Relaxed structures from a DFT study of a Ga vacancy near the interface of Si3N4 on the polar faces of Al0.25Ga0.75N

They can include metastable forms and reference structures, such as a clean host or a free molecule. Learned potentials proposed many of the starting structures, and made any amorphous part.

A periodic cell (Al40Ga109H42N292Si100, charge +3), relaxed in HSE06:
583
Lattice="11.0371 11.4701 0 -11.9201 11.4701 0 -0.3003 -0.2072 23.7841" pbc="T T T"
H -4.205 10.308 0.014
H 7.369 10.4 0.042
N 0.034 6.625 0.531
N -1.726 12.665 0.465
N 9.755 12.664 0.5
N -0.396 18.093 0.528
N -2.308 4.405 0.678
N -2.743 15.863 0.666
N 0.746 3.516 0.84
N 2.118 8.894 0.836
N -0.92 9.674 0.814
N -7.184 11.07 0.771
N 4.304 11.076 0.77
N -4.936 13.442 0.808
N 6.548 13.458 0.812
N -8.099 14.174 0.833
N 3.388 14.184 0.825
N 0.31 14.985 0.825
N -5.843 16.49 0.756
N 5.644 16.5 0.757
N -3.18 7.37 0.912
N -6.246 8.043 0.912
N 5.236 8.044 0.915
N 1.662 20.374 0.882
N -1.361 21.151 0.863
N 3.093 5.801 0.98
N -4.017 10.415 0.999
N 7.482 10.444 1.043
N -10.297 11.869 1.02
N 1.193 11.88 0.952
N 2.656 17.272 0.96
N -3.609 18.84 0.976
Ga -3.174 13.94 1.216
Ga 8.303 13.972 1.235
Ga -1.346 7.852 1.319
Al -2.234 10.958 1.299
Al -0.039 13.142 1.34
Ga -1.73 19.316 1.3
Al 0.401 1.682 1.369
Ga 2.568 4.085 1.45
Ga -0.532 4.872 1.387
Ga -3.65 5.573 1.431
Al 4.756 6.263 1.439
Ga 1.774 7.047 1.363
Al 0.829 10.185 1.407
Al 9.267 10.979 1.36
Ga -5.392 11.731 1.412
Ga 6.076 11.762 1.415
Ga -8.56 12.352 1.438
Ga 2.915 12.368 1.422
Ga -6.248 14.645 1.379
Ga 5.237 14.673 1.384
Ga 2.135 15.561 1.448
Ga -0.96 16.329 1.379
Ga -4.099 16.995 1.381
Al 4.32 17.738 1.444
Ga 1.352 18.514 1.383
Ga -4.498 8.626 1.535
Ga 6.958 8.667 1.496
Ga -7.585 9.325 1.5
Ga 3.88 9.338 1.485
Al 0.384 21.649 1.481
N -2.258 10.925 3.221
N -3.135 13.967 3.24
N 0.351 1.755 3.292
N -0.516 4.843 3.305
N -1.381 7.835 3.284
N 0.856 10.069 3.317
N 9.237 10.91 3.305
N -0.088 13.216 3.26
N 8.35 13.979 3.257
N 5.214 14.796 3.35
N -0.96 16.301 3.289
N -1.796 19.285 3.313
N 2.569 4.048 3.403
N -3.653 5.545 3.358
N -6.651 6.33 3.367
N 4.83 6.329 3.371
N 1.728 7.109 3.366
N -4.537 8.61 3.445
N -7.598 9.319 3.43
N 3.898 9.318 3.417
N -5.405 11.665 3.367
N 6.077 11.676 3.374
N -8.444 12.411 3.396
N 3.048 12.424 3.375
N -6.269 14.783 3.351
N 2.13 15.521 3.399
N -4.097 16.994 3.363
N 1.291 18.58 3.37
N 0.362 21.522 3.415
N 6.96 8.609 3.477
Ga -3.578 18.793 3.576
Ga -1.381 1.256 3.948
Ga -2.278 4.293 3.94
Al 3.028 5.824 3.898
Ga -0.938 9.637 3.915
Ga -10.251 11.909 3.928
Ga 1.24 11.908 3.897
Ga -1.82 12.69 3.918
Ga -4.929 13.467 3.901
Ga 6.55 13.502 3.91
Ga -2.691 15.718 3.907
Al -5.854 16.51 3.944
Al 2.605 17.296 3.915
Ga 0.796 3.525 3.964
Ga -0.042 6.606 3.983
Ga -3.152 7.34 3.966
Al -6.267 8.076 4.008
Al 5.197 8.072 3.991
Al 2.124 8.848 3.981
Ga -4.03 10.426 3.957
Ga 7.446 10.465 3.954
Ga -7.141 11.133 4.036
Ga 4.33 11.149 4.024
Ga -8.034 14.212 3.974
Ga 3.458 14.227 3.978
Ga 0.365 14.975 3.956
Al 5.647 16.531 3.964
Al 1.69 20.305 4.016
Ga -1.412 21.053 3.998
Ga -0.444 18.028 4.069
N 3.005 5.842 5.839
N -5.832 16.508 5.839
N 2.602 17.303 5.844
N -1.38 1.243 5.904
N 0.774 3.539 5.924
N -2.22 4.31 5.894
N -5.356 5.05 5.851
N -0.031 6.553 5.936
N -3.142 7.363 5.905
N -6.284 8.133 5.891
N 5.171 8.131 5.88
N 2.146 8.842 5.884
N -0.947 9.639 5.87
N -4.06 10.453 5.912
N 7.4 10.522 5.919
N -10.267 11.889 5.915
N 1.256 11.908 5.878
N -1.814 12.665 5.876
N -4.938 13.423 5.89
N 6.547 13.463 5.891
N -8.053 14.204 5.922
N 3.457 14.216 5.924
N 0.34 14.961 5.913
N -2.649 15.729 5.869
N -0.364 17.91 5.929
N 1.715 20.314 5.92
N -7.12 11.126 5.99
N 4.364 11.127 5.984
N -1.49 20.991 6.121
Ga -2.727 2.541 6.516
Ga 2.56 4.051 6.522
Al -0.494 4.805 6.524
Ga -3.6 5.569 6.493
Ga -6.686 6.323 6.505
Ga 4.75 6.314 6.527
Al 1.711 7.087 6.484
Ga -1.368 7.867 6.529
Ga -4.501 8.643 6.499
Al -7.578 9.356 6.527
Al 3.822 9.388 6.52
Ga 0.813 10.139 6.541
Ga -2.271 10.889 6.536
Al -5.378 11.667 6.526
Al 6.057 11.774 6.533
Ga -0.049 13.179 6.542
Ga -3.144 13.884 6.5
Ga -6.296 14.664 6.528
Ga 5.217 14.758 6.527
Ga 2.125 15.523 6.497
Al -0.892 16.273 6.483
Al 1.273 18.524 6.455
Ga 0.393 1.746 6.578
Ga 6.688 8.943 6.61
Ga -10.605 10.111 6.625
Ga 9.132 11.039 6.616
Ga -8.484 12.412 6.566
Ga 2.993 12.444 6.559
Ga -4.115 16.642 6.556
N -2.175 19.975 6.764
N -2.051 19.8 8.007
N -0.481 4.795 8.42
N -3.646 5.566 8.429
N 1.73 7.097 8.375
N -4.528 8.634 8.444
N 6.901 8.67 8.443
N -7.548 9.336 8.417
N 3.911 9.337 8.402
N -5.379 11.694 8.43
N 6.085 11.708 8.432
N -3.161 13.978 8.437
N -0.923 16.228 8.397
N -4.078 17.038 8.383
N 1.333 18.582 8.367
N 0.423 1.712 8.544
N -2.73 2.533 8.454
N 2.618 4.015 8.481
N -6.628 6.324 8.47
N 4.83 6.325 8.468
N -1.37 7.913 8.47
N 0.842 10.186 8.513
N -2.268 10.913 8.486
N 9.182 10.996 8.528
N -8.483 12.487 8.526
N 2.976 12.475 8.52
N -0.027 13.151 8.517
N -6.279 14.768 8.475
N 5.188 14.768 8.486
N 2.172 15.481 8.471
N -10.59 10.219 8.565
Ga -3.659 18.857 8.909
Ga -2.277 4.34 9.038
Ga -0.041 6.609 9.029
Ga -3.162 7.37 9.019
Al -6.241 8.098 9.033
Ga -2.692 15.757 9.038
Ga -0.245 17.863 9.034
Ga -1.392 1.319 9.144
Ga 0.849 3.536 9.146
Al -5.356 5.042 9.056
Ga 3.007 5.818 9.099
Al 5.168 8.093 9.055
Ga -9.289 8.866 9.141
Ga 2.136 8.857 9.117
Ga -4.049 10.41 9.088
Ga 7.412 10.478 9.141
Ga -7.157 11.141 9.071
Ga 4.295 11.146 9.073
Ga -1.83 12.691 9.11
Ga -4.937 13.466 9.094
Ga 6.533 13.5 9.104
Al -8.017 14.24 9.111
Al 3.461 14.23 9.101
Ga 0.436 14.928 9.131
Al -5.839 16.508 9.061
Ga 2.646 17.268 9.088
Ga -0.923 9.692 9.195
Al 1.275 11.91 9.168
Al -10.171 11.966 9.197
Ga -1.315 21.352 9.22
N -3.542 18.879 10.804
N -5.347 5.005 10.947
N -0.013 6.647 10.948
N -3.133 7.387 10.924
N -6.263 8.091 10.918
N 5.214 8.091 10.918
N -2.72 15.791 10.936
N -5.775 16.488 10.932
N -0.464 18.128 10.885
N -2.28 4.324 10.956
N 2.972 5.849 11.037
N -4.046 10.418 11.046
N -7.21 11.057 11.006
N 4.267 11.051 11.005
N -1.852 12.769 11.044
N 3.463 14.239 10.998
N -8.004 14.251 11.004
N 2.525 17.316 11.028
N -1.409 1.316 11.072
N 0.826 3.507 11.136
N -9.29 8.816 11.088
N 2.182 8.81 11.076
N 7.429 10.425 11.066
N -10.226 11.939 11.106
N 1.244 11.921 11.084
N -4.878 13.462 11.054
N 6.597 13.459 11.064
N 0.382 14.97 11.117
N -0.92 9.759 11.209
N -1.361 21.249 11.185
Ga -0.509 4.876 11.54
Ga 6.989 8.6 11.546
Ga -0.948 16.326 11.528
Al -2.697 2.601 11.594
Ga -3.615 5.631 11.593
Ga -6.686 6.28 11.566
Ga 4.783 6.273 11.57
Ga -1.379 7.904 11.61
Ga -4.489 8.601 11.571
Al -7.534 9.275 11.618
Al 3.923 9.273 11.619
Ga -5.448 11.643 11.599
Ga 6.01 11.658 11.612
Al -0.089 13.173 11.648
Al -3.132 14.046 11.576
Ga -6.24 14.707 11.646
Ga 5.225 14.709 11.642
Ga -4.041 17.111 11.552
Ga -1.816 19.395 11.573
Al 0.36 1.726 11.671
Al 1.668 7.078 11.684
Ga 3.025 12.442 11.71
Ga -8.43 12.451 11.72
Al 1.247 18.555 11.675
Ga 2.609 4.066 11.796
Ga -2.347 11.028 11.766
Ga 9.12 11.061 11.797
Ga 2.173 15.529 11.789
Ga -10.508 10.136 11.889
Ga 0.941 10.117 11.878
H 0.233 1.496 13.241
H -0.208 12.979 13.223
H -8.219 12.603 13.296
H 3.243 12.587 13.285
N -2.539 2.958 13.392
N 6.984 8.264 13.417
N -5.819 11.503 13.427
N 5.656 11.508 13.436
N -2.97 14.423 13.372
N -1.112 16.68 13.432
N -0.682 5.204 13.46
N -3.402 5.776 13.502
N -6.47 6.11 13.456
N 5.023 6.1 13.454
N 1.39 7.16 13.548
N -1.488 7.817 13.498
N -4.5 8.282 13.452
N -3.821 17.253 13.452
N 0.945 18.637 13.53
N -1.928 19.291 13.455
N -7.421 8.697 13.556
N 4.06 8.69 13.552
N 2.954 4.286 13.663
N -6.34 14.616 13.73
N 5.133 14.615 13.735
N 2.511 15.757 13.656
N -9.911 9.837 13.812
N 1.576 9.836 13.812
N -2.893 11.478 13.802
N 8.586 11.479 13.808
H -0.019 4.538 13.888
Si -2.326 4.577 13.942
H 6.103 14.872 13.948
Si -2.761 16.043 13.913
H -0.45 16.016 13.869
Si -3.084 7.418 14.014
Si -5.988 7.619 14.047
Si 5.49 7.614 14.037
H -7.215 9.625 13.958
H 4.265 9.617 13.955
H -5.372 14.87 13.955
Si -3.521 18.89 13.994
Si -0.217 6.845 14.122
Si -0.657 18.321 14.105
Si -7.367 16.124 14.225
Si 4.11 16.13 14.222
H 0.456 2.651 14.315
Si 2.38 8.348 14.319
H 0.012 14.125 14.3
Si 1.943 19.822 14.314
H -2.154 10.988 14.359
H 9.325 10.994 14.373
Si -4.517 11.197 14.491
Si 6.96 11.207 14.498
Si -6.3 12.828 14.466
Si 5.176 12.836 14.475
Si -3.07 13.202 14.563
Si 8.406 13.214 14.58
N 0.558 3.398 15.009
N 0.112 14.877 14.991
Si 2.176 3.912 15.131
Si -10.582 10.612 15.113
Si 0.9 10.61 15.11
N -4.646 12.868 15.148
Si 1.734 15.381 15.124
N 6.831 12.867 15.16
N -10.389 12.281 15.38
N 1.086 12.283 15.375
N -0.803 10.657 15.527
N -1.248 22.13 15.528
N -2.271 4.321 15.605
N -2.71 15.804 15.577
N 5.692 7.663 15.744
N -3.016 7.86 15.716
N -8.545 14.221 15.706
N 2.931 14.219 15.702
N -3.455 19.334 15.695
N -1.37 1.846 15.769
N -5.791 7.661 15.754
N -4.891 10.185 15.787
N 6.591 10.184 15.784
N -7.254 11.952 15.769
N 4.223 11.953 15.772
N -1.812 13.318 15.758
N -0.388 6.792 15.87
N 4.256 16.313 15.949
N -0.835 18.268 15.851
Si -0.855 3.467 16.032
N 2.81 8.05 16.003
N -8.674 8.051 15.998
Si -1.3 14.939 16.015
N -7.216 16.312 15.952
Si -0.091 0.815 16.141
Si -0.536 12.282 16.136
Si -8.891 12.66 16.144
Si 2.583 12.659 16.142
H -2.44 5.104 16.221
H -2.88 16.585 16.194
N 1.5 16.731 16.247
N 1.946 5.261 16.255
Si -4.445 8.595 16.294
Si 7.036 8.596 16.29
Si -7.109 7.935 16.745
Si 4.374 7.935 16.744
N -10.201 10.02 16.742
N 1.284 10.024 16.743
Si -2.119 19.058 16.743
Si -1.675 7.585 16.752
Si -6.209 10.871 16.779
Si 5.269 10.872 16.78
Si -7.386 14.821 16.848
Si 4.09 14.822 16.845
H -5.502 13.537 16.937
H 5.979 13.541 16.938
Si 0.49 5.755 17.011
Si 0.044 17.227 16.999
Si 3.437 5.4 17.06
Si -0.368 10.2 17.147
Si 2.991 16.871 17.056
Si -0.813 21.672 17.148
Si -8.973 9.167 17.444
Si 2.508 9.165 17.446
N -7.243 9.583 17.371
N 4.242 9.58 17.373
N -0.407 4.218 17.474
N -0.859 15.693 17.458
N -6.233 13.836 17.586
N 5.243 13.837 17.584
H -4.671 6.054 17.697
H -5.117 17.523 17.693
N -1.18 8.917 17.789
N -9.331 12.834 17.787
N 2.148 12.832 17.784
N -1.63 20.388 17.784
N -0.146 0.315 17.861
N -2.079 6.432 17.944
N -0.587 11.787 17.855
N -2.526 17.906 17.934
N 3.602 18.182 17.949
N 4.056 6.709 17.951
N -4.403 8.773 18.007
N 7.079 8.771 18.004
N -5.08 11.595 18.033
N 6.398 11.593 18.035
N 3.494 4.012 18.064
N 3.048 15.483 18.058
H -9.888 12.096 18.189
H 1.588 12.096 18.185
N 0.601 6.75 18.443
N 0.151 18.225 18.431
H -3.178 13.617 18.525
H 8.298 13.619 18.541
Si -3.995 17.464 18.644
Si -3.55 5.996 18.651
Si -4.114 10.364 18.733
Si 7.364 10.364 18.735
Si -9.25 14.205 18.798
Si 2.231 14.204 18.794
Si -1.417 3.894 18.91
Si -1.861 15.364 18.9
N -1.827 2.213 18.981
Si -6.02 12.75 19.012
Si 5.458 12.754 19.013
N -2.269 13.683 18.972
N -3.123 4.433 19.201
Si -0.913 6.517 19.23
N -9.373 8.848 19.179
N 2.11 8.848 19.183
N -3.568 15.903 19.196
Si -1.36 17.989 19.223
Si -1.118 0.686 19.275
Si -1.559 12.156 19.269
N -2.505 10.675 19.351
N 8.973 10.675 19.355
Si -1.373 9.3 19.488
Si -1.818 20.769 19.485
Si -4.981 8.127 19.568
Si 6.495 8.123 19.565
Si 4.266 6.282 19.672
Si 3.827 17.753 19.669
N 1.299 3.031 19.831
Si 1.6 7.268 19.787
N -6.943 11.405 19.812
N 4.54 11.401 19.817
N 0.859 14.503 19.822
Si 1.157 18.738 19.776
N -0.548 4.982 19.938
N -0.991 16.454 19.927
N -8.111 13.763 19.982
N 3.378 13.763 19.972
N -6.503 16.378 20.04
N 4.978 16.379 20.027
N 2.56 5.864 20.127
N -3.985 6.863 20.101
N -6.589 7.929 20.118
N 4.89 7.927 20.122
N 2.114 17.334 20.117
N -4.43 18.327 20.098
N -1.585 7.777 20.172
N 6.643 9.746 20.176
N -4.843 9.755 20.171
N -5.527 13.956 20.229
N 5.956 13.956 20.228
N -2.039 19.248 20.171
Si -4.376 4.058 20.292
Si -4.822 15.527 20.287
N -0.028 9.89 20.438
Si -9.765 10.062 20.42
Si 1.715 10.064 20.421
N -9.787 11.788 20.357
N 1.698 11.789 20.355
N -0.473 21.356 20.436
Si 1.124 4.66 20.469
Si 0.685 16.132 20.458
Si -6.698 9.739 20.65
Si -7.031 14.834 20.612
Si 4.452 14.839 20.609
Si 4.778 9.735 20.653
Si -8.154 12.199 20.652
Si 3.329 12.203 20.65
Si 1.124 1.597 20.905
Si 0.687 13.069 20.898
H -0.829 22.171 20.949
N -0.494 0.93 21.002
H -0.385 10.7 20.956
N -0.932 12.406 20.991
Si -2.792 7.375 21.318
Si -3.242 18.834 21.321
H -0.3 19.692 21.34
N 0.693 7.361 21.403
H 0.145 8.22 21.352
N 0.246 18.833 21.39
N -8.344 9.886 21.517
N 3.136 9.885 21.522
Si -4.22 10.088 21.767
Si 7.25 10.068 21.778
N -4.137 4.324 22.033
N -3.55 11.745 22.011
N 7.933 11.72 22.041
N -4.578 15.795 22.032
N 0.77 4.821 22.186
N -1.939 6.026 22.214
N -3.284 8.74 22.182
N 8.169 8.706 22.216
N 0.33 16.296 22.175
N -2.38 17.496 22.218
N -5.952 10.146 22.257
N 5.526 10.136 22.265
H -4.361 12.306 22.286
H 7.121 12.287 22.304
N -7.861 12.405 22.333
N 3.624 12.409 22.331
N -7.423 15.108 22.271
N 4.062 15.114 22.265
Si -1.669 1.243 22.374
N 1.656 2.283 22.404
N -1.379 3.022 22.393
H -6.023 6.146 22.39
H 5.452 6.144 22.4
Si -2.111 12.719 22.357
N 1.224 13.762 22.389
N -1.815 14.499 22.375
Si -0.174 6.233 22.485
Si -0.609 17.704 22.474
Si -2.528 4.403 22.685
Si -2.962 15.865 22.669
Si -7.434 10.821 22.799
Si 4.045 10.826 22.797
Si -6.169 16.217 22.771
Si 5.315 16.225 22.782
Si 0.36 3.341 22.895
Si -8.51 13.873 22.89
Si 2.977 13.883 22.886
Si -0.073 14.814 22.883
H 1.886 8.674 23.6
H -1.271 9.446 23.575
H 1.411 20.182 23.644
H -1.686 20.956 23.624
H -3.535 7.332 23.686
H -6.518 7.894 23.677
H 4.96 7.891 23.678
H -3.95 18.831 23.744
